First-principles data

Cd₃ZnBa₂O₆ (C2, #5) by r2SCAN+D3(BJ)-ATM -> me* 0.28 m0
Ti₂CN₄ (P3̄m1, #164) by HLE17 -> me* 1.18 m0
Ba2AlGa3Te8 (P-42m) by N12 -> me* 0.27 m0
ZnMnBaF₆ (P312, #149) by PBEsol -> me* 0.53 m0
PtHfS₂Se₂ (Cm, #8) by rev-vdW-DF2 (remark: doubtful: the cells may differ in a second way, such as a distortion that only some of them made, so their differences needn't come from the stated change) -> me* 0.52 m0
TlAgNa₂Br₆ (R3, #146) by HISS -> me* 0.44 m0
ZrNaAsO₅ (C2/c, #15) by PBEsol -> me* 0.54 m0
B₂NP (Pmn2₁, #31) by HLE17 -> me* 0.55 m0